Computed values

Crystal & Case & Theory & Remark & Result \\
\hline
β-Si3N4(0001) with 6.0 NH2 and 6.0 NH per nm² & band of the symmetric N-H stretch of weakly hydrogen-bonded NH2 bonded to Si (one mode per cell) at the reacting site after the step N-H* + Ru(EtCp)(dmpd) → N-Ru(EtCp)* + Hdmpd (dmpd = 2,4-dimethylpentadienyl), 1.5 nm² cell & r²SCAN+rVV10 & the product may have lower forms & mean length of the stretching bonds 1.014 Å; Cartesian force constant between the bond's two atoms (along the bond) 40.5 eV/Å²; hydrogen-bond length from H to C 2.59 Å \\
diamond(111) with each topmost C atom bonded to one H atom & band of the C-H stretch of CH bonded to three C (the higher in wavenumber of 2 such; 3 modes per cell) at the reacting site after the step C-H* + Hf(NMe2)4 → C-Hf(NMe2)3* + HNMe2, 0.9 nm² per periodic cell & r²SCAN+rVV10 & the product may have lower forms & mean length of the stretching bonds 1.099 Å; Cartesian force constant between the bond's two atoms (along the bond) 27.5 eV/Å² \\
Si(100)-(2×1), with one NH2 and one H on each dimer, and every NH2 on the same side of the row & band of the Mo-Cl stretch of Cl bonded to Mo (mixed with the wag of NH2 bonded to Si; motion of the slab's own bonds; 2 modes per cell) at the reacting site after the step N-H* + MoO2Cl2 → N-MoO2Cl* + HCl, 1.2 nm² cell & r²SCAN+rVV10 & the product may have lower forms & mean length of the stretching bonds 2.282 Å; Cartesian force constant between the bond's two atoms (along the bond) 14.8 eV/Å²; share of the named motion in the band 36 % \\
α-cristobalite SiO2(101) with 4.9 NH2 per nm² & band of the antisymmetric Hf-Cl stretch of Cl bonded to Hf (mixed with the symmetric Hf-N stretch of NH2 bonded to Hf and Si; one mode per cell) at the reacting site after the step N-H* + HfCl4 → N-HfCl3* + HCl, 1.6 nm² cell & r²SCAN+rVV10 & one of several forms of this termination; the product may have lower forms & mean length of the stretching bonds 2.415 Å; Cartesian force constant between the bond's two atoms (along the bond) 8.7 eV/Å² \\
HfO₂(1̄11) (monoclinic, hydroxylated, terminal OH 2.3/nm², bridging OH 2.3/nm²) & band of the antisymmetric C-H stretch of CH3 bonded to S (2 modes per cell) at the reacting site after the step OH* + MeSO3H → O3SMe* + H2O, 1.3 nm² per periodic cell & rev-vdW-DF2 & the product may have lower forms & mean length of the stretching bonds 1.098 Å \\
bare hexagonal La2O3(0001) & band of the Hf-Cl stretch of Cl bonded to Hf and La (one mode per cell) at the reacting site after the step HfCl4 → HfCl3* + Cl*, 1.2 nm² cell & r²SCAN+rVV10 & other bonds also changed, which the equation doesn't show; the product may have lower forms & mean length of the stretching bonds 2.434 Å; Cartesian force constant between the bond's two atoms (along the bond) 8.1 eV/Å² \\
amorphous InGaZnO4 with 6.9 OH per nm² & band of the O-H stretch of weakly hydrogen-bonded OH bonded to Ga and W (one mode per cell) at the reacting site before the step O-WF5* + H2O → O-WF4(OH)* + HF (earlier: WF6 binds at O-H and loses F as HF), 1.2 nm² cell & rev-vdW-DF2 & one small patch, and a learned potential made the glass & mean length of the stretching bonds 0.982 Å \\
bare anatase TiO2(101) & band of the Mo-O stretch of O bonded to Mo and two Ti (one mode per cell) at the reacting site before the step MoO2Cl* → MoO2* + Cl* (earlier: MoO2Cl2 dissociates at its bond to Cl), 1.2 nm² cell & rev-vdW-DF2 & - & mean length of the stretching bonds 1.827 Å \\
GaN(101̄0) with NH₂ and H coadsorbed one per site on all first-layer Ga and N atoms respectively & band of the Ga-N stretch of NH2 bonded to Ga (mixed with the antisymmetric Ga-N stretch of NH bonded to three Ga; 6 modes per cell), 1.0 nm² per periodic cell & DFT-PBEsol & - & mean length of the stretching bonds 1.894 Å \\
uncovered (111) face of copper & band of the antisymmetric Ru-C stretch of CH bonded to two C and Ru (2 modes per cell) at the reacting site after the step RuCp2 → Ru(C5H5)* + C5H5*, 0.9 nm² per periodic cell & r²SCAN+rVV10 & the product may have lower forms & mean length of the stretching bonds 2.157 Å; Cartesian force constant between the bond's two atoms (along the bond) 6.7 eV/Å²; share of the named motion in the band 74 % \\
(2×2)-O/Ru(0001), 0.25 ML in hcp hollow sites & band of the Mo-O stretch of O bonded to Mo and two Ru (one mode per cell) at the reacting site after the step MoO2Cl2 → MoO2Cl* + Cl*, 1.0 nm² per periodic cell & DFT-PBEsol & the product may have lower forms & mean length of the stretching bonds 1.921 Å \\
uncovered (111) face of rhodium & band of the antisymmetric Mo-O stretch of O bonded to Mo and Rh (one mode per cell) at the reacting site after the step MoO2Cl2 → MoO2Cl* + Cl*, 1.0 nm² per periodic cell & DFT-PBEsol & the product may have lower forms & mean length of the stretching bonds 1.765 Å \\
uncovered (110) face of molybdenum & band of the C-C stretch of CH3 bonded to C (mixed with the rock of CH3 bonded to C; the 2nd highest in wavenumber of 3 such; one mode per cell) at the reacting site after the step SiH3(NiPr2) → SiH3* + NiPr2*, 1.1 nm² per periodic cell & rev-vdW-DF2 & the product may have lower forms & mean length of the stretching bonds 1.532 Å \\
clean germanium (100) surface with p(2×2) dimer buckling & band of the Mo-O stretch of O bonded to Mo (one mode per cell) at the reacting site after the step MoO2Cl* → MoO2* + Cl* (earlier: MoO2Cl2 dissociates at its bond to Cl), 1.3 nm² per periodic cell & rev-vdW-DF2 & the product may have lower forms & mean length of the stretching bonds 1.707 Å \\
hydroxyl-terminated α-Al₂O₃(0001) (15.3 μ-OH/nm²) & band of the symmetric Si-C stretch of CH3 bonded to Si (one mode per cell) at the reacting site after the step O-H* + SiMe2(NMe2)2 → O-SiMe2(NMe2)* + HNMe2, 1.4 nm² per periodic cell & r²SCAN+rVV10 & the product may have lower forms & mean length of the stretching bonds 1.873 Å; Cartesian force constant between the bond's two atoms (along the bond) 14.2 eV/Å²; share of the named motion in the band 58 % \\